crystal  space group  system  method  result
MgHf3N4  No. 221  -  PBEsol  mass per unit volume 11.47 g cm⁻³; ΔE vs. competing phases -17 meV per atom; DOS at the Fermi level 0.15 per eV per atom
Ca4Ta2O9  No. 165  -  G0W0 from r2SCAN (with r2SCAN's spin-orbit coupling added)  calculated direct bandgap Eg,dir (G0W0 with SOC) 7.02 eV; calculated G0W0+SOC direct–fundamental gap difference 0.00 eV
Li2WO4  Fd-3m  temperature: 600, bands: hse06, carriers: electrons, doping: 19  r2SCAN's bands fitted to HSE06's (with spin-orbit coupling)  electronic band gap used (HSE06 hybrid functional, spin-orbit effects included) 6.34 eV
RbSbTeO6  No. 149  -  G0W0 with spin-orbit coupling  calculated energy gap 5.7 eV